[r2SCAN+rVV10] monoclinic Ti3PtP2 (Pm): largest atomic moment = 0.57 μB, magnetisation = 0.02 T, size of the spin polarisation at Fermi level = 3 %, lead of parallel spins over the best other order = -4 meV per magnetic atom
[r²SCAN] rhombohedral V3Mn3RuGa (R-3m): largest atomic moment = 2.98 μB, magnetisation = 0.32 T, size of the spin polarisation at Fermi level = 15 %
[r2SCAN+U] monoclinic Mo2TcO8 (C2/m): largest atomic moment = 1.49 μB, magnetisation = 0.00 T, lead of parallel spins over the best other order = -96.3 meV per magnetic atom
[r²SCAN] cubic CoNiPd2 (Fm-3m): largest atomic moment = 2.25 μB, magnetisation = 0.79 T, size of the spin polarisation at Fermi level = 76 %, lead of parallel spins over the best other order = 66 meV per magnetic atom
[r2SCAN+U] Cu2Ni2O5 (Pna21): largest atomic moment = 1.65 μB, magnetisation = 0.00 T, lead of parallel spins over the best other order = -27 meV per magnetic atom
[r2SCAN+rVV10] VSnAs2 (P3): largest atomic moment = 1.62 μB, magnetisation = 0.00 T, size of the spin polarisation at Fermi level = 2 %, lead of parallel spins over the best other order = -69 meV per magnetic atom
[r2SCAN+U+rVV10] CoSbO2(PO4) (P2/c): largest atomic moment = 2.61 μB, magnetisation = 0.00 T, lead of parallel spins over the best other order = -3 meV per magnetic atom
[r2SCAN+U+rVV10] triclinic Cs2NaLuAl2V8Si14O46 (P1) (remark: the magnetic order is undecided): largest atomic moment = 1.55 μB, magnetisation = 0.04 T, lead of parallel spins over the best other order = -8 meV per magnetic atom
[HSE06] trigonal FeSc2TaS6 (P-31m): largest atomic moment = 3.42 μB, magnetisation = 0.17 T
[r²SCAN] monoclinic Bi2Mn4O9 (C2/c): largest atomic moment = 3.27 μB, magnetisation = 0.51 T, lead of parallel spins over the best other order = -46 meV per magnetic atom
[r²SCAN] hexagonal Ti2VGa (P-6m2): largest atomic moment = 1.72 μB, magnetisation = 0.00 T, size of the spin polarisation at Fermi level = 0.00 %, lead of parallel spins over the best other order = -77 meV per magnetic atom
[r²SCAN] monoclinic Ca3MoO5 (P2_1/c) (remark: the magnetic order is undecided): largest atomic moment = 1.03 μB, magnetisation = 0.00 T, lead of parallel spins over the best other order = -1 meV per magnetic atom
[r2SCAN+rVV10] monoclinic HfFe3Ag2As4 (P2_1/m): largest atomic moment = 2.89 μB, magnetisation = 0.21 T, size of the spin polarisation at Fermi level = 8 %, lead of parallel spins over the best other order = -18 meV per magnetic atom
[r2SCAN+U] orthorhombic Ba2BiCoO5 (Ama2): largest atomic moment = 2.72 μB, magnetisation = 0.00 T, lead of parallel spins over the best other order = -9 meV per magnetic atom
[r²SCAN] monoclinic Ba2FeN2 (C2/m): largest atomic moment = 2.47 μB, magnetisation = 0.00 T, lead of parallel spins over the best other order = -309.9 meV per magnetic atom
[r²SCAN] monoclinic MgVCrCuZnSn (C2/m) (remark: the magnetic order is undecided): largest atomic moment = 3.71 μB, magnetisation = 0.00 T, size of the spin polarisation at Fermi level = 0.00 %